First-principles data

r2SCAN+rVV10 shifted to the HSE06 gap gives AuSbSe (#15) a calculated excess of the optical onset over the energy gap of 0.41 eV, a photon energy at which the direct absorption coefficient reaches 10 μm⁻¹ of 1.06 eV, a direct absorption coefficient at 589 nm of 70 per μm and a η_max of an ideal 0.5 μm thick solar cell (direct transitions only) of 7.8 %.
r2SCAN+rVV10 shifted to the HSE06 gap gives Cs4InSbBr12 (#123) a calculated excess of the optical onset over the energy gap of 0.35 eV, a photon energy at which the direct absorption coefficient reaches 10 μm⁻¹ of 1.83 eV, a direct absorption coefficient at 589 nm of 8.7 per μm and a η_max of an ideal 0.5 μm thick solar cell (direct transitions only) of 21.2 %.
r2SCAN+rVV10 shifted to the HSE06 gap gives MgHg2S3 (Cmc21) a calculated excess of the optical onset over the energy gap of 0.03 eV, a photon energy at which the direct absorption coefficient reaches 10 μm⁻¹ of 2.91 eV, a direct absorption coefficient at 589 nm of 5.1 per μm and a η_max of an ideal 0.5 μm thick solar cell (direct transitions only) of 26.6 %.
r2SCAN+U shifted to the HSE06 gap gives Mn2O3F (#63) a calculated excess of the optical onset over the energy gap of 0.49 eV, a photon energy at which the direct absorption coefficient reaches 10 μm⁻¹ of 2.25 eV, a direct absorption coefficient at 589 nm of 1.7 per μm and a η_max of an ideal 0.5 μm thick solar cell (direct transitions only) of 18.7 %.
r2SCAN+rVV10 shifted to the HSE06 gap gives In2NpBr6 (P21/c) a calculated excess of the optical onset over the energy gap of 0.13 eV, a photon energy at which the direct absorption coefficient reaches 10 μm⁻¹ of 3.54 eV, a direct absorption coefficient at 589 nm of 1.6 per μm and a η_max of an ideal 0.5 μm thick solar cell (direct transitions only) of 19.5 %.
r2SCAN+U+rVV10 shifted to the HSE06 gap gives TiOI (#59) a calculated excess of the optical onset over the energy gap of 0.78 eV, a photon energy at which the direct absorption coefficient reaches 10 μm⁻¹ of 2.77 eV, a direct absorption coefficient at 589 nm of 0.026 per μm and a η_max of an ideal 0.5 μm thick solar cell (direct transitions only) of 8.6 %.
r2SCAN+rVV10 shifted to the HSE06 gap predicts that magnesium indium telluride (#111) has a calculated excess of the optical onset over the energy gap of 0.08 eV, a photon energy at which the direct absorption coefficient reaches 10 μm⁻¹ of 2.53 eV, a direct absorption coefficient at 589 nm of 4.5 per μm and a η_max of an ideal 0.5 μm thick solar cell (direct transitions only) of 27.1 %.
r2SCAN+U shifted to the HSE06 gap gives GdVO3 (Pnma) a calculated excess of the optical onset over the energy gap of 0.03 eV, a photon energy at which the direct absorption coefficient reaches 10 μm⁻¹ of 3.03 eV, a direct absorption coefficient at 589 nm of 0.00 per μm and a η_max of an ideal 0.5 μm thick solar cell (direct transitions only) of 14.1 %.
r2SCAN+rVV10 shifted to the HSE06 gap gives KAgPuS3 (P21/m) a calculated excess of the optical onset over the energy gap of 0.00 eV, a photon energy at which the direct absorption coefficient reaches 10 μm⁻¹ of 1.91 eV, a direct absorption coefficient at 589 nm of 13 per μm and a η_max of an ideal 0.5 μm thick solar cell (direct transitions only) of 29.6 %.
r2SCAN+rVV10 shifted to the HSE06 gap gives UP2S7 (#70) a calculated excess of the optical onset over the energy gap of 0.09 eV, a photon energy at which the direct absorption coefficient reaches 10 μm⁻¹ of 3.75 eV, a direct absorption coefficient at 589 nm of 0.00 per μm and a η_max of an ideal 0.5 μm thick solar cell (direct transitions only) of 9.6 %.
r2SCAN+rVV10 shifted to the HSE06 gap predicts that CsPu2Br6 (#12) has a calculated excess of the optical onset over the energy gap of 0.01 eV, a photon energy at which the direct absorption coefficient reaches 10 μm⁻¹ of 0.57 eV and a direct absorption coefficient at 589 nm of 0.60 per μm.
r2SCAN shifted to the HSE06 gap gives SrGaPuO5 (#15) a calculated excess of the optical onset over the energy gap of 0.19 eV, a photon energy at which the direct absorption coefficient reaches 10 μm⁻¹ of 3.56 eV, a direct absorption coefficient at 589 nm of 0.00 per μm and a η_max of an ideal 0.5 μm thick solar cell (direct transitions only) of 5.5 %.
r2SCAN shifted to the HSE06 gap predicts that ordered Cs1.5Na0.5TcO4 (#12) has a calculated excess of the optical onset over the energy gap of 0.03 eV, a photon energy at which the direct absorption coefficient reaches 10 μm⁻¹ of 1.88 eV, a direct absorption coefficient at 589 nm of 0.71 per μm and a η_max of an ideal 0.5 μm thick solar cell (direct transitions only) of 13.4 %.
r2SCAN+rVV10 shifted to the HSE06 gap gives beta-zirconium nitride iodide a calculated excess of the optical onset over the energy gap of 1.40 eV, a photon energy at which the direct absorption coefficient reaches 10 μm⁻¹ of 3.12 eV, a direct absorption coefficient at 589 nm of 0.00 per μm and a η_max of an ideal 0.5 μm thick solar cell (direct transitions only) of 2.9 %.
r2SCAN+rVV10 shifted to the HSE06 gap gives K2PuI4Cl2 (#12) a calculated excess of the optical onset over the energy gap of 0.27 eV, a photon energy at which the direct absorption coefficient reaches 10 μm⁻¹ of 2.36 eV, a direct absorption coefficient at 589 nm of 7.1 per μm and a η_max of an ideal 0.5 μm thick solar cell (direct transitions only) of 23.7 %.
r2SCAN shifted to the HSE06 gap predicts that Cs2Cu2HfS4 (#12) has a calculated excess of the optical onset over the energy gap of 0.84 eV, a photon energy at which the direct absorption coefficient reaches 10 μm⁻¹ of 2.80 eV, a direct absorption coefficient at 589 nm of 3.0 per μm and a η_max of an ideal 0.5 μm thick solar cell (direct transitions only) of 16.9 %.
r2SCAN+rVV10 shifted to the HSE06 gap predicts that NaBiSeS (#160) has a calculated excess of the optical onset over the energy gap of 0.43 eV, a photon energy at which the direct absorption coefficient reaches 10 μm⁻¹ of 2.64 eV, a direct absorption coefficient at 589 nm of 0.27 per μm and a η_max of an ideal 0.5 μm thick solar cell (direct transitions only) of 14.2 %.
r2SCAN+rVV10 shifted to the HSE06 gap predicts that Cu3NbTe3Se (#160) has a calculated excess of the optical onset over the energy gap of 0.76 eV, a photon energy at which the direct absorption coefficient reaches 10 μm⁻¹ of 2.47 eV, a direct absorption coefficient at 589 nm of 0.00 per μm and a η_max of an ideal 0.5 μm thick solar cell (direct transitions only) of 11.1 %.
r2SCAN shifted to the HSE06 gap+SOC predicts that YBiWO6 (#163) has a calculated excess of the optical onset over the energy gap of 0.70 eV, a photon energy at which the direct absorption coefficient reaches 10 μm⁻¹ of 3.46 eV, a direct absorption coefficient at 589 nm of 0.00 per μm and a η_max of an ideal 0.5 μm thick solar cell (direct transitions only) of 3.4 %.
r2SCAN shifted to the HSE06 gap+SOC gives Cs4USe5 (#79) a calculated excess of the optical onset over the energy gap of 0.16 eV, a photon energy at which the direct absorption coefficient reaches 10 μm⁻¹ of 2.36 eV, a direct absorption coefficient at 589 nm of 0.39 per μm and a η_max of an ideal 0.5 μm thick solar cell (direct transitions only) of 22.4 %.
r2SCAN+rVV10 shifted to the HSE06 gap predicts that LiAc2USe6 (#146) has a calculated excess of the optical onset over the energy gap of 0.29 eV, a photon energy at which the direct absorption coefficient reaches 10 μm⁻¹ of 2.83 eV, a direct absorption coefficient at 589 nm of 0.00 per μm and a η_max of an ideal 0.5 μm thick solar cell (direct transitions only) of 9.5 %.
r2SCAN shifted to the HSE06 gap gives Cs2K2PuO6 (#12) a calculated excess of the optical onset over the energy gap of 1.18 eV, a photon energy at which the direct absorption coefficient reaches 10 μm⁻¹ of 3.96 eV, a direct absorption coefficient at 589 nm of 0.00 per μm and a η_max of an ideal 0.5 μm thick solar cell (direct transitions only) of 1.5 %.
r2SCAN+rVV10 shifted to the HSE06 gap predicts that RbCuUTe3 (#63) has a calculated excess of the optical onset over the energy gap of 0.43 eV, a photon energy at which the direct absorption coefficient reaches 10 μm⁻¹ of 2.14 eV and a η_max of an ideal 0.5 μm thick solar cell (direct transitions only) of 17.2 %.
r2SCAN+rVV10 shifted to the HSE06 gap gives LaInS2 (#160) a calculated excess of the optical onset over the energy gap of 0.66 eV, a photon energy at which the direct absorption coefficient reaches 10 μm⁻¹ of 2.68 eV, a direct absorption coefficient at 589 nm of 0.00 per μm and a η_max of an ideal 0.5 μm thick solar cell (direct transitions only) of 7.4 %.
r2SCAN+rVV10 shifted to the HSE06 gap predicts that Tl3Mn2PaTe6 (#12) has a calculated excess of the optical onset over the energy gap of 0.41 eV, a photon energy at which the direct absorption coefficient reaches 10 μm⁻¹ of 1.80 eV, a direct absorption coefficient at 589 nm of 28 per μm and a η_max of an ideal 0.5 μm thick solar cell (direct transitions only) of 21.5 %.
r2SCAN shifted to the HSE06 gap predicts that LaTeF (#129) has a calculated excess of the optical onset over the energy gap of 0.40 eV, a photon energy at which the direct absorption coefficient reaches 10 μm⁻¹ of 2.81 eV, a direct absorption coefficient at 589 nm of 3.2 per μm and a η_max of an ideal 0.5 μm thick solar cell (direct transitions only) of 22.0 %.
r2SCAN+rVV10 shifted to the HSE06 gap gives Ba2HgTe2F2 (P-4m2) a calculated excess of the optical onset over the energy gap of 0.06 eV, a photon energy at which the direct absorption coefficient reaches 10 μm⁻¹ of 2.75 eV, a direct absorption coefficient at 589 nm of 1.7 per μm and a η_max of an ideal 0.5 μm thick solar cell (direct transitions only) of 21.6 %.
r2SCAN+rVV10 shifted to the HSE06 gap predicts that Na4Sr3As4 (Immm) has a calculated excess of the optical onset over the energy gap of 0.30 eV, a photon energy at which the direct absorption coefficient reaches 10 μm⁻¹ of 2.31 eV, a direct absorption coefficient at 589 nm of 6.2 per μm and a η_max of an ideal 0.5 μm thick solar cell (direct transitions only) of 8.1 %.
r2SCAN shifted to the HSE06 gap predicts that PaVO4F (#12) has a calculated excess of the optical onset over the energy gap of 0.06 eV, a photon energy at which the direct absorption coefficient reaches 10 μm⁻¹ of 2.59 eV, a direct absorption coefficient at 589 nm of 0.00 per μm and a η_max of an ideal 0.5 μm thick solar cell (direct transitions only) of 11.4 %.
r2SCAN+rVV10 shifted to the HSE06 gap gives tungsten sulfoselenide (#164) a calculated excess of the optical onset over the energy gap of 0.78 eV, a photon energy at which the direct absorption coefficient reaches 10 μm⁻¹ of 2.31 eV, a direct absorption coefficient at 589 nm of 6.6 per μm and a η_max of an ideal 0.5 μm thick solar cell (direct transitions only) of 13.2 %.
r2SCAN+rVV10 shifted to the HSE06 gap predicts that K2HfTeSe2 (#63) has a calculated excess of the optical onset over the energy gap of 0.47 eV, a photon energy at which the direct absorption coefficient reaches 10 μm⁻¹ of 2.38 eV, a direct absorption coefficient at 589 nm of 0.77 per μm and a η_max of an ideal 0.5 μm thick solar cell (direct transitions only) of 18.0 %.
r2SCAN shifted to the HSE06 gap predicts that Ac2MgTiS6 (C2/m) has a calculated excess of the optical onset over the energy gap of 0.15 eV, a photon energy at which the direct absorption coefficient reaches 10 μm⁻¹ of 2.27 eV, a direct absorption coefficient at 589 nm of 3.7 per μm and a η_max of an ideal 0.5 μm thick solar cell (direct transitions only) of 22.4 %.